Calculated properties

According to r²SCAN with HSE06's shift, amorphous gallium-antimony-selenium (5 at.% Ga, 57 at.% Sb and 38 at.% Se) (remark: a learned potential made the glass; this method failed a lab check: Tauc gap, between like materials) has a theoretical E_Tauc of 0.582 eV.
At the r²SCAN with HSE06's shift level, a-SiB0.319C0.298N0.511 (density 2.261 g/cm³) (remark: a learned potential made the glass; this method failed a lab check: refractive index) shows a refractive index at a wavelength of 633 nm of 3.108.
According to r²SCAN, amorphous Si54Ca35Al11 oxide (remark: a learned potential made the glass) has a static dielectric constant ε0 of 7.51.
At the r²SCAN with HSE06's shift level, amorphous germanium-tellurium-selenium (33 at.% Ge, 17 at.% Te and 50 at.% Se) (remark: a learned potential made the glass; this method failed a lab check: Tauc gap, between like materials) shows a theoretical E_Tauc of 1.10 eV.
At the r²SCAN+rVV10 level, a-Si20.8Ge10Li5O64.2 (remark: a learned potential made the glass) shows a ρ of 2.890 g/cm³, a Young's modulus of 64.5 GPa, a mean number of nearest neighbours around a cation of 4.06, an average nearest-neighbor bond length of 1.720 Å and a formation energy of -2.54 eV/atom.
At the r²SCAN+rVV10 level, amorphous Hf80Si11Al9 oxide (remark: a learned potential made the glass) shows a ρ of 8.415 g/cm³, a Young's modulus of 153 GPa, a mean number of nearest neighbours around a cation of 6.03, an average nearest-neighbor bond length of 2.054 Å and a formation energy of -3.59 eV/atom.
At the r²SCAN level, amorphous cobalt-iron-aluminum-boron alloy (45 at.% Co, 35 at.% Fe, 10 at.% Al and 10 at.% B) (remark: a learned potential made the glass) shows a ρ of 7.497 g/cm³, a mean coordination number (MCN) of 12.3, an average nearest-neighbor bond length of 2.505 Å and a formation energy of -0.0172 eV/atom.
According to r²SCAN, amorphous Ge30Se70 (remark: a learned potential made the glass) has a static dielectric constant ε0 of 7.64.
At the r²SCAN+rVV10 level, amorphous Si62B27Ca11 oxynitride with 19% N (remark: a learned potential made the glass) shows a ρ of 2.338 g/cm³, a Young's modulus of 69.6 GPa, a mean number of nearest neighbours around a cation of 3.92, an average nearest-neighbor bond length of 1.729 Å and a formation energy of -2.50 eV/atom.
At the a learned potential level, amorphous gallium-germanium-selenium (9 at.% Ga, 28 at.% Ge and 63 at.% Se) shows a ρ of 4.326 g/cm³, a number density of 34.12 atoms/nm³ and an average CN of 2.811.
According to r²SCAN+rVV10, amorphous Sn36In32Zn24W8 oxide (remark: a learned potential made the glass) has a ρ of 6.642 g/cm³, a Young's modulus of 105 GPa, a mean number of nearest neighbours around a cation of 5.47, an average nearest-neighbor bond length of 2.068 Å and a formation energy of -1.80 eV/atom.
At the r²SCAN level, a-Si24.9Al14.6O38.1N22.4 (remark: a learned potential made the glass) shows a static dielectric constant ε0 of 7.64.